First-principles data

β-Si3N4(0001) with 6.0 F and 6.0 NH per nm², recoil ejection of NH from the surface, kick 50° from the outward normal at a random open azimuth to the group NH as a whole, which has 2 N-Si bonds to the surface and whose N lies 1.32 Å below the highest atom, 1.50 nm² cell at 0 K, one trajectory after a recoil of 11.63 eV | r2SCAN molecular dynamics | force pulling the NH fragment back toward the surface at 106.51 fs: 0.02 eV/Å
hexagonal tungsten carbide (P-6m2), randomly placed S atoms on C sites, 24% of C sites, equivalent to 11.8 per 100 total lattice sites | GGA-PBEsol | RMS atomic displacement from lattice sites: 0.10 Å | largest principal strain against the perfect crystal at equal volume (in any cell, uncertain by up to 2 points): 0.2 %
surface reaction CH<sub>3</sub>Cl_ads → CH<sub>3</sub>_ads + Cl_ads on single-crystal Mo(111) | optB88-vdW//rev-vdW-DF2 (remark: the same calculation in rev-vdW-DF2 missed its lab check) | activation energy from the adsorbed reactant: 0.31 eV | transition-state energy referenced to the vapour-phase reactant: -0.33 eV
InGaZnO4 (P2/m), Mg on Zn's site next to a vacancy of Zn, Ga and Zn ordered in rows, charge -1, spin 1/2, about C1 symmetry, nucleus: Zn with 4 O at 1.97 to 1.99 Å, 1.99 Å from the atom with the most spin | PBEsol on HSE06 geometries (remark: this charge is never the stable one; the isotropic part lacks core polarization) | ⁶⁷Zn isotropic hyperfine interaction A<sub>iso</sub>: -14.2 MHz | Zn-67 anisotropic HFCC A<sub>dip</sub> (A∥ = A<sub>iso</sub> + 2A_dip): -1.66 MHz